{"compound": "ScAuIn", "space_group": "P-62m, #189", "system": "neutral vacant Au site (Vac_Au) (next to 3 In and 6 Sc), 27-atom cell", "method": "BEEF-vdW", "density of states N(E) averaged over approximately EF ± 0.4 eV [states/eV per atom]": 0.532}
{"compound": "Zr2TiGeO8", "space_group": "C2/m", "system": "neutral O vacancy (next to 1 Ge and 2 Zr), 36-atom cell", "method": "DD-RSH-CAM", "calculated max. energy gap near EF [eV]": 4.083, "calculated energy of the lowest unoccupied state relative to the highest occupied state [eV]": 4.083}
{"compound": "Mn3Fe4", "space_group": "R3", "system": "Pt substituting for Fe (site 2 of 2), 1 in 20", "method": "DFT-HSE06", "remark": "doubtful: this method may have relaxed the cell to another structure than the given one", "ΔE_sub [eV]": -1.55}
{"compound": "Ti2PtCuAl2", "space_group": "P-6m2, #187", "method": "r2SCAN+SOC", "remark": "doubtful: it includes the strain energy of another functional's geometry", "formation energy from the elements [eV/atom]": -0.64}
{"compound": "α-gadolinium sesquisulfide", "system": "(001) facet, 15.1 Å film", "method": "DFT-PBEsol", "electron affinity [eV]": 3.61}
{"compound": "InSiTe3", "space_group": "P-31m", "system": "Sn substituting for Si, 1 in 6", "method": "SCAN+rVV10", "calculated max. energy gap near EF [eV]": 0.602, "calculated energy of the lowest unoccupied state relative to the highest occupied state [eV]": 0.602}
{"compound": "CaMg3", "space_group": "P6_3/mmc, #194", "system": "(0001) facet, 10.6 Å film", "method": "DFT (LDA)", "remark": "doubtful", "density of states N(E) averaged over approximately EF ± 0.2 eV [states/eV per atom]": 0.705}
{"compound": "PtPd2Ag3", "space_group": "P-3m1, #164", "method": "DFT-PBEsol", "shear modulus (VRH average) [GPa]": 49.53, "modulus of elasticity (Hill average) [GPa]": 135.3, "stiffness matrix element C11 [GPa]": 259.1, "stiffness matrix element C12 [GPa]": 130.9, "stiffness matrix element C13 [GPa]": 117.9, "stiffness matrix element C33 [GPa]": 262.6}
{"compound": "Cu7In6", "space_group": "R-3m", "system": "(10-11) surface, 8.9 Å film", "method": "r2SCAN+D3(BJ)-ATM", "E_surf [J m⁻²]": 0.89}
{"compound": "Pb2SnSe2Te", "space_group": "P-3m1, #164", "system": "Bi dopant on a Te site (Bi_Te), 1 in 4", "method": "PET-OMAD-S (machine-learned potential)", "ΔE_sub [eV]": 1.20}
{"compound": "La8FeGa2", "space_group": "P-1, #2", "method": "DFT-PBEsol", "density of states N(E) averaged over approximately EF ± 0.4 eV [states/eV per atom]": 0.997}
{"compound": "CoCuInBi", "space_group": "Pmc21", "system": "(010) surface, 11.0 Å film", "method": "DFT-r2SCAN", "work function [eV]": 4.27}
{"compound": "BaGa3Al", "space_group": "I4mm", "system": "(100) surface, 9.1 Å film", "method": "DFT-PBEsol", "density of states N(E) averaged over approximately EF ± 0.2 eV [states/eV per atom]": 0.535}
{"compound": "Pd4AuSn", "space_group": "C2/m, #12", "system": "(110) facet, 14.2 Å film", "method": "optPBE-vdW", "density of states N(E) averaged over approximately EF ± 0.2 eV [states/eV per atom]": 0.464}
{"compound": "TiPt2S2Se4", "space_group": "P-3m1", "system": "neutral Ti vacancy, 36-atom cell, from the pure elements", "method": "HSE06+D3(BJ)", "remark": "doubtful: it includes the strain energy of another functional's geometry", "E_form [eV]": 8.29}
{"compound": "MnNi5", "space_group": "Cmmm", "method": "vdW-DF-cx", "magnetization M [μB per atom]": 0.97}
{"compound": "Ta2Te3", "space_group": "P2_1/m, #11", "system": "sheet, 2 layers", "method": "SCAN+rVV10", "density of states N(E) averaged over approximately EF ± 0.2 eV [states/eV per atom]": 0.322}
{"compound": "LaScCu4", "space_group": "P6/mmm, #191", "system": "(10-10) facet, 11.0 Å film", "method": "PET-OMAD-S (machine-learned potential)", "E_surf [J m⁻²]": 1.39}
{"compound": "HfTa2NbN4", "space_group": "P3m1", "system": "neutral Ta vacancy (site 2 of 2), 32-atom cell", "method": "DFT-HSE06", "density of states N(E) averaged over approximately EF ± 0.4 eV [states/eV per atom]": 0.205}
{"compound": "MgCo2Sn", "space_group": "P4/mmm, #123", "system": "In dopant on a Sn site (In_Sn), 1 in 8", "method": "DFT-r2SCAN", "unit-cell edge length a [Å]": 4.247, "unit-cell edge length c [Å]": 3.163, "mean dopant–neighbour distance over the 14 closest atoms [Å]": 2.832, "volume change per atom [%]": 3.114}
{"compound": "La8Bi4SbTe3", "space_group": "R-3m", "system": "neutral Bi vacancy (site 2 of 2), 32-atom cell", "method": "DFT-HSE06", "density of states N(E) averaged over approximately EF ± 0.4 eV [states/eV per atom]": 0.398}
{"compound": "Ba2PdCu3Sb4", "space_group": "P-4m2, #115", "system": "neutral vacant Cu site (Vac_Cu) (4-fold site), 30-atom cell", "method": "DFT-r2SCAN", "density of states N(E) averaged over approximately EF ± 0.4 eV [states/eV per atom]": 0.409}
{"compound": "PdCuZnAl", "space_group": "F-43m, #216", "method": "DFT-PBEsol", "volume per atom [Å³ per atom]": 13.3}
{"compound": "ordered Ba0.5Sr0.5TaNO2", "space_group": "Cm, #8", "method": "DFT-r2SCAN", "hole conductivity effective mass (directional harmonic mean) [m0]": 0.387, "median energy of optical transitions [eV]": 5.577}